Computed values

With MACE-MPA-0 (machine-learned potential), we obtain for indium at the molybdenum position (In_Mo) in molybdenum phosphide in P3m1, trigonal (substitution level 1/18) a substitution energy of 3.6 eV.
Calculations on the (11-20) surface of HgZn3Se4 in P3m1 (10.1 Å film) with LDA yield a conduction band minimum below the vacuum level of 4.6 eV.
Calculations on a neutral germanium-site vacancy (V_Ge) in Ti6IrGe2 in P-62m, hexagonal (27-atom host supercell) with MGGAC yield a DOS near E_F (about ±0.4 eV) of 1.054 states/eV per atom.
Calculations on HgIn4P4S in R3m, rhombohedral with PBEsol yield a theoretical E_g^dir of 0.324 eV.